| Compound | Space group | Case | Functional | Remark | Conduction band minimum below the vacuum level [eV] |
|---|---|---|---|---|---|
| Ga8Te3Se5 | - | arsenic on the selenium site (site 1 of 5) in a sheet, with 10% arsenic | HISS | doubtful | 5.1 |
| Sr6SeTe5 | C2/m | (010) surface, 13.9 Å film | EV93 | - | 2.1 |